TiNiP (space group Pnma), (001) surface, ending in Ni over P | DFT-r2SCAN | outward displacement of the outermost Ni atoms relative to the slab centre: -0.20 Å
ScPd2Pb (space group Fm-3m), (100) surface, ending in half a plane of Pd over ScPb | DFT-r2SCAN | outward displacement of the outermost Pd atoms relative to the slab centre: -0.38 Å